Computed values

SbGaF₆ (R3̄, No. 148) / GGA-PBEsol (remark: doubtful) / harmonic average of the effective mass of holes over crystal directions: 1.897 m_e
BeCd₄SeTe₄ (R3m, No. 160) / PBEsol+D3(BJ) / harmonic average of the effective mass of holes over crystal directions: 0.185 m_e
Sc₂SiGeTe₆ (R3, No. 146) / r2SCAN+D3(BJ) / harmonic average of the effective mass of holes over crystal directions: 0.311 m_e
BSi₂P (I4̄2d, No. 122) / HLE17 / harmonic average of the effective mass of holes over crystal directions: 0.323 m_e
CsYW₂O₈ (P3̄m1, No. 164) / SG4 (remark: doubtful) / harmonic average of the effective mass of holes over crystal directions: 3.577 m_e
HgZn₃S₃Te (P3m1, No. 156) / r²SCAN (remark: doubtful: the gap is so narrow that the bands may be inverted) / harmonic average of the effective mass of holes over crystal directions: 0.241 m_e
SrZn₂O₃ (Immm, No. 71) / PBEsol+D3 / harmonic average of the effective mass of holes over crystal directions: 0.999 m_e
ordered Mg₀.₈Zn₀.₂O (R3m, No. 160) / GGA-PBEsol / harmonic average of the effective mass of holes over crystal directions: 1.016 m_e
Cs4Rb2OTe2 (C2/m) / r2SCAN+D3(BJ)-ATM (remark: doubtful) / harmonic average of the effective mass of holes over crystal directions: 3.834 m_e
Zn₃AsCl₃ (Pm, No. 6) / WC / harmonic average of the effective mass of holes over crystal directions: 0.288 m_e
LaLuV₂O₈ (I4̄m2, No. 119) / GGA-PBEsol (remark: doubtful) / harmonic average of the effective mass of holes over crystal directions: 1.575 m_e
LuZn₂SbSO₅ (P1, No. 1) / HLE17 (remark: doubtful) / harmonic average of the effective mass of holes over crystal directions: 1.347 m_e
Cd₄ZnSTe₄ (R3m, No. 160) / r²SCAN / harmonic average of the effective mass of holes over crystal directions: 0.235 m_e
ScGaO₃ (R3̄c, No. 167) / GGA-PBEsol / harmonic average of the effective mass of holes over crystal directions: 1.117 m_e
K₂HfCl₄Br₂ (I4/m, No. 87) / AM05 (remark: doubtful) / harmonic average of the effective mass of holes over crystal directions: 2.168 m_e
HgMg₃Te₃Se (Pm, No. 6) / TM / harmonic average of the effective mass of holes over crystal directions: 0.288 m_e / mixing energy relative to HgMg₃Te₄ and HgMg₃Se₄ in the Amm2 structure: 13.81 meV per atom
NaMgTeI (P3m1) / r²SCAN (remark: doubtful) / harmonic average of the effective mass of holes over crystal directions: 0.511 m_e
Na₂LaAgI₆ (P3̄m1, No. 164) / GGA-PBEsol (remark: doubtful) / harmonic average of the effective mass of holes over crystal directions: 3.174 m_e
ordered Na₀.₅K₁.₅S (P4̄m2, No. 115) / r²SCAN / harmonic average of the effective mass of holes over crystal directions: 3.409 m_e
ZnY₂O₄ (Fd3̄m, No. 227) / OFR2 / harmonic average of the effective mass of holes over crystal directions: 1.049 m_e
PdTl2Cl6 (Fm-3m) / BLYP (remark: doubtful) / harmonic average of the effective mass of holes over crystal directions: 2.108 m_e
Ca₄Ta₂O₉ (P6₃/m, No. 176) / r²SCAN / harmonic average of the effective mass of holes over crystal directions: 2.994 m_e
K₂SnHfSe₄ (P2/m, No. 10) / r²SCAN (remark: doubtful: the gap is so narrow that the bands may be inverted) / harmonic average of the effective mass of holes over crystal directions: 0.291 m_e
Li₃Sr₃P₂Sb (P6̄2m, No. 189) / GGA-PBEsol / harmonic average of the effective mass of holes over crystal directions: 0.260 m_e / shear modulus (VRH average): 32.27 GPa / Hill Young's modulus EH: 77.35 GPa / elastic modulus C11: 72.19 GPa / elastic modulus C12: 21.62 GPa